compound, symmetry, functional, result
Ba2Nd2Fe4O11, "Cmmm, No. 65", r2SCAN+U, "largest local spin moment inside an atomic sphere, neglecting 4f moments 3.83 μB"
TmFe5P3, Pnma, r2SCAN, "largest local spin moment inside an atomic sphere, neglecting 4f moments 2.89 μB; splitting between spin-up and spin-down bands averaged over the top 1 eV of filled states 0.023 eV; splitting between spin-up and spin-down bands averaged over the bottom 1 eV of empty states 0.015 eV; maximum spin polarisation of the current 9 %; ΔE (lowest non-altermagnetic order minus lowest altermagnetic order) 26 meV per magnetic atom"
Nd3BeCrS7, "P6_3, No. 173", r2SCAN, "largest local spin moment inside an atomic sphere, neglecting 4f moments 2.66 μB; splitting between spin-up and spin-down bands averaged over the top 1 eV of filled states 0.014 eV; splitting between spin-up and spin-down bands averaged over the bottom 1 eV of empty states 0.016 eV; ΔE (lowest non-altermagnetic order minus lowest altermagnetic order) 0.1 meV per magnetic atom"
TbFeGe2, "P2_1/m, No. 11", r2SCAN, "largest local spin moment inside an atomic sphere, neglecting 4f moments 1.79 μB"
HoCr4Al8, "I4/mmm, No. 139", r2SCAN, "largest local spin moment inside an atomic sphere, neglecting 4f moments 2.87 μB; ΔE (lowest non-altermagnetic order minus lowest altermagnetic order) -205 meV per magnetic atom"
Nd3NiGaS7, "P6_3, No. 173", r2SCAN, "largest local spin moment inside an atomic sphere, neglecting 4f moments 1.39 μB; splitting between spin-up and spin-down bands averaged over the top 1 eV of filled states 0.020 eV; splitting between spin-up and spin-down bands averaged over the bottom 1 eV of empty states 0.009 eV; ΔE (lowest non-altermagnetic order minus lowest altermagnetic order) -0.1 meV per magnetic atom"
Nd3NiAlS7, P63, r2SCAN, "largest local spin moment inside an atomic sphere, neglecting 4f moments 1.39 μB; splitting between spin-up and spin-down bands averaged over the top 1 eV of filled states 0.019 eV; splitting between spin-up and spin-down bands averaged over the bottom 1 eV of empty states 0.008 eV; ΔE (lowest non-altermagnetic order minus lowest altermagnetic order) 0.0 meV per magnetic atom"
Sm2Fe12P7, "P-6, No. 174", r2SCAN, "largest local spin moment inside an atomic sphere, neglecting 4f moments 2.86 μB"
Er2Fe2Si2C, "C2/m, No. 12", r2SCAN, "largest local spin moment inside an atomic sphere, neglecting 4f moments 1.36 μB"
Tb5Sb3, "P6_3/mcm, No. 193", r2SCAN+rVV10, "largest local spin moment inside an atomic sphere, neglecting 4f moments 0.18 μB"
Er2Cu2O5, Pna21, r2SCAN+U, "largest local spin moment inside an atomic sphere, neglecting 4f moments 0.67 μB; splitting between spin-up and spin-down bands averaged over the top 1 eV of filled states 0.009 eV; splitting between spin-up and spin-down bands averaged over the bottom 1 eV of empty states 0.00 eV; ΔE (lowest non-altermagnetic order minus lowest altermagnetic order) 0.3 meV per magnetic atom"
Pr6Fe13Pb, "I4/mcm, No. 140", r2SCAN, "largest local spin moment inside an atomic sphere, neglecting 4f moments 2.91 μB; ΔE (lowest non-altermagnetic order minus lowest altermagnetic order) -177 meV per magnetic atom"
TmMn12, I-4m2, r2SCAN, "largest local spin moment inside an atomic sphere, neglecting 4f moments 3.77 μB; ΔE (lowest non-altermagnetic order minus lowest altermagnetic order) -21 meV per magnetic atom"
Ba2PrRuO6, "Fm-3m, No. 225", r2SCAN, "largest local spin moment inside an atomic sphere, neglecting 4f moments 1.59 μB"
PrMnB4, Pbam, r2SCAN, "largest local spin moment inside an atomic sphere, neglecting 4f moments 2.62 μB; ΔE (lowest non-altermagnetic order minus lowest altermagnetic order) -9.1 meV per magnetic atom"
BaEr2CoO5, "Pnma, No. 62", r2SCAN+U, "largest local spin moment inside an atomic sphere, neglecting 4f moments 2.49 μB; ΔE (lowest non-altermagnetic order minus lowest altermagnetic order) -1.0 meV per magnetic atom"
CaSmCuO3Cl, "P4/nmm, No. 129", r2SCAN+U, "largest local spin moment inside an atomic sphere, neglecting 4f moments 0.58 μB"
HoCr2Si2, "I4/mmm, No. 139", r2SCAN, "largest local spin moment inside an atomic sphere, neglecting 4f moments 2.83 μB"
DyFeB4, Pbam, r2SCAN, "largest local spin moment inside an atomic sphere, neglecting 4f moments 1.59 μB; splitting between spin-up and spin-down bands averaged over the top 1 eV of filled states 0.039 eV; splitting between spin-up and spin-down bands averaged over the bottom 1 eV of empty states 0.040 eV; ΔE (lowest non-altermagnetic order minus lowest altermagnetic order) 0.2 meV per magnetic atom"
Sm2Cr2C3, "C2/m, No. 12", r2SCAN, "largest local spin moment inside an atomic sphere, neglecting 4f moments 0.79 μB"
PrCoSi, "P4/nmm, No. 129", r2SCAN, "largest local spin moment inside an atomic sphere, neglecting 4f moments 0.85 μB"
Ba2Pr2Co4O11, "P2/m, No. 10", r2SCAN+U, "largest local spin moment inside an atomic sphere, neglecting 4f moments 2.61 μB"
Tl-1212 TlBa2PrCu2O7, -, r2SCAN+U, "largest local spin moment inside an atomic sphere, neglecting 4f moments 0.58 μB"
Sm4Fe3B6, "C2/m, No. 12", r2SCAN, "largest local spin moment inside an atomic sphere, neglecting 4f moments 3.05 μB"